DFT results

W2TaMo in No. 40 by PET-OMat-S (machine-learned potential) -> bulk modulus 246 GPa
ordered Sn0.25Ge0.75 in No. 31, (100) face, H-terminated 6.3 Å slab by PBE -> excess energy per unit surface area vs. the bulk and free H2 molecules 0.360 J m-2
MnNbAs2 in P-3m1 by PBEsol -> volume 15.9 A^3/atom
MoCrAl in No. 107 by SevenNet-l3i5 (machine-learned potential) -> lowest zone-center optical phonon frequency (negative if imaginary) 163.6 cm-1
Sc2GaAl3N6 in C2/m by RPBE (remark: doubtful: it includes the strain energy of another functional's geometry) -> energy relative to the composition-weighted average of ScAlN2 and GaAlN2 in their R-3m forms 1.271 meV/atom
PtTe in No. 166, neutral Pt monovacancy (V(Pt)), 28-atom supercell by PBE -> D(E) averaged from about 0.4 eV below to about 0.4 eV above EF 0.458 states/eV per atom
Zr3SnC4 in P-43m by WC -> calculated energy band gap 0.31 eV
Pb2ZrTiO6 (PZT 50/50) in No. 123 by MACE-MPA-0 (machine-learned potential) -> formation enthalpy -2.47 eV/atom
InGa2P3 in No. 156 by PBEsol -> formation enthalpy -0.30 eV/atom
PbSnO2 in No. 25, freestanding sheet, 1-layer by rVV10 (remark: doubtful) -> ionization potential (IP) 5.03 eV
WMoS2Te2 in No. 156, Nb substitutional on W (Nb(W)), 1 of 4 replaced by MACE-MPA-0 (machine-learned potential) (remark: doubtful: it includes the strain energy of another functional's geometry) -> substitution energy -0.76 eV
NaSrIn3P4 in P-43m, Mg substituting for Na, 1 in 4 by r2SCAN+rVV10+SOC (remark: doubtful: it includes the strain energy of another functional's geometry) -> substitution energy -0.74 eV